SnCaSrP2 in Cmc21, orthorhombic
functional: PBEsol
average volume per atom: 26.0 Å³/atom

Ga2Ba3Ge2 in Immm, orthorhombic
functional: r²SCAN
a-axis length: 4.336 Å
b lattice parameter: 5.086 Å
lattice parameter c: 19.80 Å
theoretical density: 5.300 g/cm3
mean nearest-neighbor separation: 2.947 Å
minimum distance from Ge to its nearest neighbors: 2.589 Å

Ag8V in I4/mmm, tetragonal, AFM stacking of FM (101) layers
functional: PBEsol
theoretical density: 10.19 g/cm3
mean nearest-neighbor separation: 2.838 Å

Cu2B2SSe3 in P1, triclinic
functional: PBEsol
heat of formation: -0.20 eV atom⁻¹